Computed values

scheelite-type CaMoO4 (space group I41/a), (112) surface, ending in O over O, from the bulk band edges
functional: HSE06
electron affinity: 3.64 eV